Simulation summary

Crystal; Theory; Energy from the start [eV]
Si: the Si(001) surface with 2 F and 1 O added, structure ea8d0f; PBEsol; -1.66
HfO2: polar orthorhombic HfO2 with 1 La, 1 O, 1 Y and 2 H added, and 2 Hf removed, in charge state −2, structure 22f29d; PBEsol; -0.51
CdTe: CdTe with 1 In and 1 P added, and 1 Cd and 2 Te removed, in charge state −2, structure 01c568; PBEsol; 0.02
InP: the InP(110) surface with 1 Cl, 1 S and 2 H added, structure 73c122; PBEsol; -0.04
SiC: 4H-SiC with 1 O added, and 2 C and 1 Si removed, in charge state +2, structure 20e6bd; PBEsol; -2.97
Ge: the Ge(001) surface with 1 O, 2 P and 2 H added, structure ea0339; PBEsol; -0.34
WS2: monolayer WS2 with 1 S and 3 H added, structure f2bf1d; PBEsol; -1.77
BN: monolayer hexagonal BN with 1 Al and 4 C added, and 1 B removed, structure 01281e; PBEsol; 0.21
AlN: AlN with 2 B and 1 Si added, and 2 Al removed, in charge state +2, structure 989d30; PBEsol; 0.21
In2O3: In2O3 with 2 Sn added and 3 In removed, in charge state −1, structure fdb4d9; PBEsol; -0.40
GaN: the GaN(10−10) surface with 2 Cl and 1 H added, structure 736fba; PBEsol; 0.27
Al2O3: α-Al2O3 with 1 C, 1 N and 1 O added, and 2 Al removed, in charge state −1, structure dc9c19; r2SCAN meta-GGA; -0.48